Rb4B4Se9S3 (P1) by PW91 (remark: doubtful: it includes the strain energy of another functional's geometry) -> energy of mixing from RbBSe3 and RbBS3 in the P21/c structure 0.503 meV/atom